Computed values

formula  space group  case  measured  theory  calculated VBM–CBM gap [eV]
MoAs2  Cmc21  at 12 GPa  MoAs2 (C2/m) at ambient pressure: band gap 0 eV (a metal, no gap)  SCAN  0.00
SrScS₂  R3̄m, no. 166  on the lattice of CaScS2  -  hybrid DFT (HSE06)  0.00
W3Zn3O8  R-3m  -  -  DFT (LDA)  0.00
NaHoO₂  R3̄m, no. 166  -  -  r2SCAN0  6.60
TiNiGe  P6̄2m, no. 189  -  -  hybrid DFT (HSE06)  0.00
BaSrGe₂Se₄  P2/m, no. 10  -  -  hybrid DFT (HSE06)  1.78
Pb₃SiSe  Imma, no. 74  -  -  TM  0.00
Nb₈Ni₃Au  C2/m, no. 12  -  -  AM05  0.00